DFT results

crystal; case; functional; remark; result
polar Pca2₁ phase of ZrO2 with 6.25 cat.% Co and compensating vacancies on 3.12% of O sites; fully relaxed, one Zr30Co2O62 SQS, uniform shift-across (SA) switching path through Pbcm, O passing through the cation planes; HSE06 on r²SCAN+rVV10 geometries; -; theoretical band gap (at the transition state) 3.92 eV
polar orthorhombic (Pca21) ZrO2 with Pb on 9.38% of the cation sites and compensating vacancies on 4.69% of the O sites; stress-free, one quasi-random Zr29Pb3O61 cell, uniform polarization reversal with the polar and spacer layers swapping roles; HSE06 on r²SCAN+rVV10 geometries; -; theoretical band gap (at the transition state) 4.08 eV
t-Hf0.5Zr0.5O2:Ca (P42/nmc) with 3.12% Ca on the cation sublattice and 1.56% charge-compensating V_O on the O sublattice; lattice-matched to the polar phase's (111) plane under -3% biaxial strain, own minimum-energy orientation, cation disorder from a single Zr16Hf15CaO63 SQS; GGA-PBEsol; "not checked against measurements; the tetragonal cell is distorted, and is tetragonal only on average"; theoretical band gap (counting any defect levels) 3.57 eV
monoclinic ZrO2, space group P21/c, with Y on 12.5% and W on 6.25% of cation sites; relaxed lattice parameters and positions (zero stress), one Zr26Y4W2O64 SQS, no configurational averaging; GGA-PBEsol; not checked against measurements; theoretical band gap (counting any defect levels) 2.47 eV
wurtzite GaN with Gd on 8.33% of the cation sites; (0001) film at -2% biaxial strain, one quasi-random Ga44Gd4N48 cell; GGA-PBEsol; "the same calculation in HSE06 missed its lab check; 4f levels left out"; theoretical band gap (counting any defect levels) 1.93 eV
wurtzite AlN with 8.33% Ga on the cation sublattice; relaxed lattice parameters and positions (zero stress), one Al44Ga4N48 SQS, no configurational averaging; HSE06 on r²SCAN+rVV10 geometries; this method missed its lab check; theoretical band gap (counting any defect levels) 5.38 eV
AlN with 50% cation-site In doping in the layered-hexagonal (h-BN-type) phase, layers held planar; relaxed lattice parameters and positions (zero stress), one Al24In24N48 SQS, no configurational averaging; HSE06 on r²SCAN+rVV10 geometries; this method missed its lab check; theoretical band gap (counting any defect levels) 2.14 eV
Gd-doped m-HfO2 (P21/c), 12.5 cat% Gd, with 3.12% compensating O vacancies; relaxed lattice parameters and positions (zero stress), one Hf28Gd4O62 SQS, no configurational averaging; HSE06; "not checked against measurements; 4f levels left out"; theoretical band gap (counting any defect levels) 5.34 eV
ZrO2 in the monoclinic P21/c structure, Y content 6.25% of cation sites, oxygen-vacancy content 1.56% compensating and 1.56% uncompensated, per oxygen site; relaxed lattice parameters and positions (zero stress), one Zr30Y2O62 SQS, no configurational averaging; HSE06; not checked against measurements; theoretical band gap (counting any defect levels) 2.39 eV
bilayer of PtSSe (S-Pt-Se from the bottom) on H-MoTe2 in AbA CaB stacking; anion positions in capital letters, lowest plane first, strained to remove the lattice mismatch; HSE06 on r²SCAN+rVV10 geometries; not checked against measurements; theoretical band gap 0.75 eV
polar orthorhombic (Pca21) Hf0.5Zr0.5O2 with La on 3.12% of the cation sites, Al on 3.12% of the cation sites and compensating vacancies on 1.56% of the O sites; stress-free, one quasi-random Hf15Zr15LaAlO63 cell, lowest unconstrained path found for polarization reversal in 32 formula units; HSE06 on r²SCAN+rVV10 geometries; -; theoretical band gap (at the transition state) 5.29 eV
w-ZnO:Mg with Mg at 25% of cation sites, located in every other (0001) cation plane; stress-free conditions, Zn36Mg12O48 computational cell, concerted polarization reversal of the whole cell via the layered hexagonal geometry; HSE06 on r²SCAN+rVV10 geometries; -; theoretical band gap (at the transition state) 3.09 eV
monoclinic (P21/c) Hf0.5Zr0.5O2; clamped to the polar phase's (101) plane at +3% biaxial strain, in its own lowest orientation, one quasi-random Hf16Zr16O64 cell; r²SCAN+rVV10; not checked against measurements; theoretical band gap 4.68 eV
180° domain wall on the (100) plane in tetragonal BaTiO3; -2% biaxial strain, ⊥ P_s; HSE06 on r²SCAN+rVV10 geometries; not checked against measurements; "theoretical band gap (of a single domain, on the supercell's k-mesh) 3.42 eV; theoretical band gap (with the walls, on the supercell's k-mesh) 3.41 eV; valence band maximum referenced to the monodomain VBM 0.00 eV; conduction band edge relative to a single domain's -0.01 eV"
monoclinic ZrO2, space group P21/c, with Lu on 6.25% and Nb on 6.25% of cation sites; relaxed lattice parameters and positions (zero stress), one Zr28Lu2Nb2O64 SQS, no configurational averaging; HSE06; not checked against measurements; theoretical band gap (counting any defect levels) 4.65 eV
Y-doped m-ZrO2 (P21/c), 6.25 cat% Y, with 1.56% compensating O vacancies; lattice-matched to the polar phase's (111) plane under +3% biaxial strain, own minimum-energy orientation, cation disorder from a single Zr30Y2O63 SQS; LDA; not checked against measurements; theoretical band gap (counting any defect levels) 3.59 eV
non-polar orthorhombic (Pbcn) Hf0.5Zr0.5O2 with Ce on 6.25% of the cation sites; clamped to the polar phase's (001) plane at -1% biaxial strain, in its own lowest orientation, one quasi-random Hf15Zr15Ce2O64 cell; HSE06 on r²SCAN+rVV10 geometries; not checked against measurements; theoretical band gap (counting any defect levels) 4.16 eV
AlN with 8.33% cation-site La doping in the layered-hexagonal (h-BN-type) phase, layers held planar; on a wurtzite-phase (0001) template at -1% epitaxial strain, single quasirandom Al44La4N48 supercell; GGA-PBEsol; the same calculation in HSE06 missed its lab check; theoretical band gap (counting any defect levels) 2.59 eV
zinc blende Ga0.75Sc0.25N doped with 12.5% In on the cation sites; relaxed lattice parameters and positions (zero stress), one Ga30Sc12In6N48 SQS, no configurational averaging; HSE06 on r²SCAN+rVV10 geometries; this method missed its lab check; theoretical band gap (counting any defect levels) 3.15 eV
orthorhombic Pca2₁ HfO2; (111)-oriented film at -1% biaxial strain, lowest unconstrained polarization-switching path found for 32 formula units; HSE06 on r²SCAN+rVV10 geometries; -; theoretical band gap (at the transition state) 6.23 eV
Gd,Ce-codoped polar orthorhombic (Pca2_1) Hf0.5Zr0.5O2 with Gd on 12.5% and Ce on 6.25% of the cation sites and compensating vacancies on 3.12% of the O sites; relaxed lattice parameters and positions (zero stress), one Hf13Zr13Gd4Ce2O62 SQS, no configurational averaging; HSE06 on r²SCAN+rVV10 geometries; "not checked against measurements; the polar phase is strongly distorted; a more distorted form of the stress-free polar phase is lower; 4f levels left out"; theoretical band gap (counting any defect levels) 3.94 eV
tetragonal (P42/nmc) Hf0.5Zr0.5O2 with Fe on 6.25% of the cation sites and compensating vacancies on 1.56% of the O sites; stress-free, one quasi-random Hf15Zr15Fe2O63 cell; r²SCAN+rVV10; not checked against measurements; theoretical band gap (counting any defect levels) 2.22 eV
WSe2–MoSe2–WSe2 trilayer slab with atomic planes in the sequence AbA BcB CaC from bottom to top; anion positions in capital letters, lowest plane first, strained to remove the lattice mismatch; optB86b-vdW; not checked against measurements; theoretical band gap 1.11 eV
ZrO2:C (Pca2₁, C on 3.12% of cation sites); no applied stress, one quasirandom Zr31CO64 supercell, lowest-energy route found for polarity inversion of 32 f.u., path unconstrained; HSE06 on r²SCAN+rVV10 geometries; -; theoretical band gap (at the transition state) 5.52 eV